- Zn₄ScLa₃(1 1 0) slab [P4/mmm], 12.3 Å thick film: DFT (r2SCAN) surface energy 0.86 J/m²
- MgZr4Zn [P4/mmm], (110) surface, 8.9 Å film: DFT (LDA) (remark: doubtful: it includes the strain energy of another functional's geometry) surface energy 1.91 J/m²
- Rb2PtH6 [Fm-3m], (110) surface, 6.0 Å film: TPSS (remark: doubtful: it includes the strain energy of another functional's geometry) surface energy 0.16 J/m²
- AlMn₂Si(1 0 0) slab [I4/mmm], 5.6 Å thick film: SOGGA (remark: doubtful: it includes the strain energy of another functional's geometry) surface energy 2.22 J/m²
- Ti2Nb3N5 [C2/m], (001) surface, 9.7 Å film: hybrid DFT (HSE06) (remark: doubtful: it includes the strain energy of another functional's geometry) surface energy 1.87 J/m²
- Au₂Ca₂PSb(112̄0) slab [P3m1], 6.7 Å thick film: rev-vdW-DF2 (remark: doubtful: it includes the strain energy of another functional's geometry) surface energy 0.63 J/m²
- Al₃AuY₄(1 1 0) slab [P4/mmm], 12.6 Å thick film: hybrid DFT (HSE06) (remark: doubtful: it includes the strain energy of another functional's geometry) surface energy 1.12 J/m²
- BaNiO3 [P63mc], (11-20) surface, 8.4 Å film: hybrid DFT (HSE06) (remark: doubtful: it includes the strain energy of another functional's geometry) surface energy 0.94 J/m²
- Al₂ScLa(1 1 0) slab [P4/mmm], 10.0 Å thick film: r2SCAN+SOC surface energy 1.02 J/m²
- FeMnCaGe₂(1 0 0) slab [I4̄m2], 5.8 Å thick film: hybrid DFT (HSE06) (remark: doubtful: it includes the strain energy of another functional's geometry) surface energy 1.23 J/m²
- TaNa₂RbSe₄(1 0 0) slab [I4̄2m], 3.8 Å thick film: BEEF-vdW (remark: doubtful: it includes the strain energy of another functional's geometry) surface energy 0.26 J/m²
- Zn₄La(1 1 0) slab [Cmcm], 5.3 Å thick film: SevenNet-l3i5 (machine-learned potential) (remark: doubtful) surface energy 0.55 J/m²
- AlAg₄(1 1 0) slab [I4/m], 4.5 Å thick film: WC (remark: doubtful: it includes the strain energy of another functional's geometry) surface energy 1.23 J/m²
- Mo₃W₂(1 1 0) slab [I4/mmm], 4.4 Å thick film: hybrid DFT (HSE06) (remark: doubtful: it includes the strain energy of another functional's geometry) surface energy 3.29 J/m²
- Co₉NbTa₂(0001) slab [R3̄m], 12.3 Å thick film: MACE-MPA-0 (machine-learned potential) surface energy 2.55 J/m²
- SnGeSeTe(0 1 0) slab [R3m], 6.3 Å thick film: PET-MAD-S 1.6 (machine-learned potential) surface energy 0.42 J/m²
- Mo₃Ta₂(0001) slab [R3̄m], 13.9 Å thick film: DFT (r2SCAN) surface energy 3.66 J/m²
- Mo₂W₂Ta₃(0 1 0) slab [P1̄], 11.9 Å thick film: hybrid DFT (HSE06) (remark: doubtful: it includes the strain energy of another functional's geometry) surface energy 3.60 J/m²
- Ga₅HfMg₂(1 0 0) slab [I4/mmm], 10.0 Å thick film: DFT (PBEsol) surface energy 1.02 J/m²
- PdTiSi(0 1 0) slab [Pnma], 3.7 Å thick film: DFT (r2SCAN) surface energy 2.06 J/m²
- ZnAg₃Y₄(1 1 0) slab [P4/mmm], 7.5 Å thick film: DFT (r2SCAN) surface energy 1.13 J/m²
- InGa2P3 [C2], (100) surface, 11.8 Å film: WC (remark: doubtful: it includes the strain energy of another functional's geometry) surface energy 0.82 J/m²
- Bi₂S₃(0001) slab [R3̄c], 6.2 Å thick film: HSE12 (remark: doubtful: it includes the strain energy of another functional's geometry) surface energy 0.31 J/m²
- In₃Ir₂TiZr₂(0 1 0) slab [Amm2], 12.9 Å thick film: DFT (LDA) (remark: doubtful: it includes the strain energy of another functional's geometry) surface energy 2.15 J/m²